DFT results

Q: What does transition-state theory on rev-vdW-DF2//r²SCAN+rVV10 (no better than guessing on published processes) give for the initial uptake of RuO4 after the inhibitor 1-hexyne (100 Pa; a layer with a one-molecule gap in each cell wherever it stays) on bare Cu(111) versus methylated amorphous SiO₂ (a model of SiOCH), with 2.8 Si-CH₃ and 1.4 OH per nm² (precursor at 10 Pa) (remark: this method missed its lab check on sticking probabilities; first steps on ideal surfaces, not a film's selectivity; one patch of a glass that a learned potential made; the slab may have a lower form; this approach missed its lab check on selectivity; uptake on Cu(111) may be too high; uptake on SiOCH may be too low)?
A: The base-10 logarithm of the uptake rate on Cu(111) relative to SiOCH at 150 °C is 13.8, the base-10 logarithm of the uptake rate on Cu(111) relative to SiOCH at 250 °C is 11.9 and the base-10 logarithm of the uptake rate on Cu(111) relative to SiOCH at 350 °C is 10.6.